Computed values

With r²SCAN-D4//ωB97X-D3(BJ) (ωB97X-V for some structures), we obtain for the gas-phase ligand exchange Mo(CH3)F5 + Al(CH3)3 → Mo(CH3)2F4 + Al(CH3)2F (remark: not checked against measurements) a singlet TS enthalpy relative to isolated reactants (T = 298 K) of -51.9 kJ mol⁻¹.